Computed values

At the v2-sregTM level, an As substitutional on Ge (AsGe) (site 1 of 3) in orthorhombic Ni₃PdSr₂Ge₄ in C222 (1 in 12) shows a D(E) averaged from about 0.4 eV below to about 0.4 eV above E_F of 0.571 states/eV per atom.
According to r²SCAN-L, a neutral Au-site vacancy (VAu) (site 3 of 3) in tetragonal Au₅Ta in P4/mmm (24-atom cell) has a D(E) averaged from about 0.4 eV below to about 0.4 eV above E_F of 0.487 states/eV per atom.
At the r2SCAN level, a Hf substitutional on W (HfW) in hexagonal WNb₄C₂N₃ in P6̄m2 (1 in 4) shows a D(E) averaged from about 0.4 eV below to about 0.4 eV above E_F of 0.345 states/eV per atom.
According to MS0, Cd substituting for Mn in MnAuSe4 in P2/m (12.5% Cd) has a D(E) averaged from about 0.4 eV below to about 0.4 eV above E_F of 0.226 states/eV per atom, a degree of spin polarisation around E_F of -55.15 %, a net magnetic moment of the simulation cell (spin only) of 14.99 μB and a largest on-site spin moment of 2.734 μB.
According to r²SCAN+D3(BJ), Hf4ZrSe5Te5 in P3m1 has a D(E) averaged from about 0.4 eV below to about 0.4 eV above E_F of 0.202 states/eV per atom.
At the HSE06 level, a neutral Ti-on-Hf antisite (TiHf) (next to 2 C and 4 N) in orthorhombic HfTiCN in Pmm2 (32-atom cell) shows a D(E) averaged from about 0.4 eV below to about 0.4 eV above E_F of 0.231 states/eV per atom.
According to r²SCAN+D4+SOC, Al substituting for Zn in La6ZnBi2 in P-62m (16.7% Al) (remark: doubtful: the cells may differ in a second way, such as a distortion that only some of them made, so their differences needn't come from the stated change) has a D(E) averaged from about 0.4 eV below to about 0.4 eV above E_F of 1.093 states/eV per atom.
At the PBEsol level, a neutral Ga-on-As antisite (GaAs) (next to 4 Ga) in monoclinic Al₄Ga₄N₅As₃ in Cm (32-atom cell) shows a D(E) averaged from about 0.4 eV below to about 0.4 eV above E_F of 0.109 states/eV per atom.
According to HISS, tetragonal CoFeMn₂N₄ in I4̄ has a D(E) averaged from about 0.4 eV below to about 0.4 eV above E_F of 0.323 states/eV per atom.
At the mBEEF level, tetragonal Ru₃MoV₂ in P4/mmm shows a D(E) averaged from about 0.4 eV below to about 0.4 eV above E_F of 1.035 states/eV per atom.
According to r2SCAN, Ge substituting for Pt in Pt3Al in Pm-3m (1 in 24) has a D(E) averaged from about 0.4 eV below to about 0.4 eV above E_F of 0.402 states/eV per atom.
At the PBEsol level, WB4 in P63/mmc shows a D(E) averaged from about 0.4 eV below to about 0.4 eV above E_F of 0.105 states/eV per atom.
At the HSE12s level, a Ga substitutional on Al (GaAl) in hexagonal Al₂Pd₄TiHf in P6̄m2 (1 in 8) shows a D(E) averaged from about 0.4 eV below to about 0.4 eV above E_F of 0.466 states/eV per atom.
At the r2SCAN level, Mn2B in I4/mcm shows a D(E) averaged from about 0.4 eV below to about 0.4 eV above E_F of 0.926 states/eV per atom.
According to r2SCAN, a vanadium substitutional on Zr (next to 12 Al, 3 Y and 1 Zr) in trigonal Al₈Zr₃Y in P3m1 (1 in 9) has a D(E) averaged from about 0.4 eV below to about 0.4 eV above E_F of 0.347 states/eV per atom, a degree of spin polarisation around E_F of -0.94 %, a net magnetic moment of the simulation cell (spin only) of 2.616 μB and a largest on-site spin moment of 2.586 μB.
At the r²SCAN+SOC level, an In substitutional on Ga (InGa) in NaCl-type GaTe (1 in 27) (remark: doubtful) shows a D(E) averaged from about 0.4 eV below to about 0.4 eV above E_F of 0.458 states/eV per atom.
According to BEEF-vdW, Hg substituting for Al in Ru2FeAl in P4/mmm (1 in 8) has a D(E) averaged from about 0.4 eV below to about 0.4 eV above E_F of 0.785 states/eV per atom, a degree of spin polarisation around E_F of 1.93 %, a net magnetic moment of the simulation cell (spin only) of 23.69 μB and a largest on-site spin moment of 2.578 μB.
At the PBEsol level, orthorhombic WMoTa₁₄ in Cmmm shows a D(E) averaged from about 0.4 eV below to about 0.4 eV above E_F of 1.202 states/eV per atom and an excess enthalpy over a mechanical mixture of Cmmm Ta₇Mo and Cmmm Ta₇W of 0.393 meV atom⁻¹.
According to PBEsol, a neutral Ni-site vacancy (VNi) (next to 8 Mg and 6 Ni) in tetragonal Ni₄ScMg₃ in P4/mmm (32-atom cell) (remark: doubtful: the average over energy may be far from the value at the Fermi level itself, and can even change the other way) has a D(E) averaged from about 0.4 eV below to about 0.4 eV above E_F of 0.536 states/eV per atom.
According to rVV10, a vanadium substitutional on Hf (10-fold site) in tetragonal Hf₃Te₂ in I4/mmm (1 in 15) has a D(E) averaged from about 0.4 eV below to about 0.4 eV above E_F of 0.629 states/eV per atom.
At the mBEEF level, a Sb substitutional on Sn (SbSn) (11-fold site) in monoclinic Sn₄Sr in C2/c (1 in 24) shows a D(E) averaged from about 0.4 eV below to about 0.4 eV above E_F of 0.465 states/eV per atom.
According to r2SCAN, Pt5PdCu6 in P2/m has a D(E) averaged from about 0.4 eV below to about 0.4 eV above E_F of 0.965 states/eV per atom.
At the SOGGA level, monoclinic Co₄IrRu₂Ti in C2/m shows a D(E) averaged from about 0.4 eV below to about 0.4 eV above E_F of 1.286 states/eV per atom.
According to HISS, a neutral Al vacancy (site 2 of 4) in TiAg2Al9 in P4/mmm (48-atom cell) has a D(E) averaged from about 0.4 eV below to about 0.4 eV above E_F of 0.328 states/eV per atom.